Simulation summary

lone Cu adatom on Cu(100) capped with one pseudomorphic Ni monolayer by PBEsol (remark: the same calculation in r2SCAN+rVV10 missed its lab check on metal adatoms; the added element's arrangement is assumed) → adsorption energy from the free atom (negative if bound) -3.829 eV
single W adatom on Ru(0001) with Ni in a quarter of its top layer by PBEsol (remark: the same calculation in r2SCAN+rVV10 missed its lab check on metal adatoms; the added element's arrangement is assumed) → adsorption energy from the free atom (negative if bound) -7.703 eV
single Mo adatom on W(110) with Ag in a quarter of its top layer by r²SCAN+rVV10 (remark: this method missed its lab check on metal adatoms; the added element's arrangement is assumed) → adsorption energy from the free atom (negative if bound) -5.247 eV